First-principles data

Crystal  Space group  Functional  Remark  Heat of formation [eV/atom]  lab value
monoclinic Hf5Te6Se2  C2/m, No. 12  PBEsol  -  -0.92  -
orthorhombic TaCo  Pnma, No. 62  vdW-DF-C09  doubtful: it includes the strain energy of another functional's geometry  -0.26  -
Zr3C  P6322  LDA  doubtful: it includes the strain energy of another functional's geometry  -0.38  -
trigonal RhAg2Cu3  P3m1, No. 156  WC  doubtful: it includes the strain energy of another functional's geometry  0.14  -
monoclinic RbOsOBr4  C2/m, No. 12  SevenNet-0 (machine-learned potential)  doubtful: it includes the strain energy of another functional's geometry  -0.97  -
In3BP4  R3m  PBEsol  -  0.06  -
trigonal Sn3S4SeTe  P3m1, No. 156  r2SCAN-L  doubtful: it includes the strain energy of another functional's geometry  -0.39  -
tetragonal Ba2Cd2As2O  I4/mmm, No. 139  r²SCAN  -  -1.15  -
trigonal Hf2CoCu3Al2  P3m1, No. 156  r2SCAN+rVV10  -  -0.37  -
cubic Ta7Ir  Im-3m, No. 229  PET-OMat-S (machine-learned potential)  -  -0.22  -
monoclinic VZnCd2Sn3  C2/m, No. 12  SevenNet-l3i5 (machine-learned potential)  not the ground state; doubtful: it relaxed to a cell whose proportions differ from the given one's by over 8%  0.16  -
monoclinic Rb3RhClF5  Cm, No. 8  LDA  doubtful: it includes the strain energy of another functional's geometry  -2.31  -
NaCaScF6  P3  r²SCAN  -  -3.98  -
tetragonal Cs2Cd2AsBi  P4mm, No. 99  HSE06  -  -0.42  -
tetragonal VAsO5  P4/nmm, No. 129  r2SCAN+D3(BJ)  -  -1.87  -
trigonal NiSe2  P-3m1, No. 164  optB86b-vdW  doubtful: it includes the strain energy of another functional's geometry  -0.30  NiSe2 (Pa-3): formation enthalpy = -108.78 kJ/mol
CsKLaBiSe4  P2/m  PBEsol  -  -1.26  -
tetragonal MnNi2Pd2Cu3  P4mm, No. 99  PET-OMat-S (machine-learned potential)  -  -0.08  -
triclinic ordered FeAsTe0.5Se0.5  P-1, No. 2  PBEsol  -  -0.34  -
VRu3  I4/mmm  optPBE-vdW  -  -0.07  -
monoclinic PtTaBr6  C2/m, No. 12  r2SCAN+rVV10  -  -0.86  -
cubic CrCu7  Fm-3m, No. 225  vdW-DF2  doubtful: it includes the strain energy of another functional's geometry  0.15  -
orthorhombic SnBr2  Pnma, No. 62  revTPSS  doubtful: it includes the strain energy of another functional's geometry  -0.88  formation enthalpy = -61.4 kcal/mol (298 K)
MgTaIr2  P4/mmm  optPBE-vdW  -  -0.57  -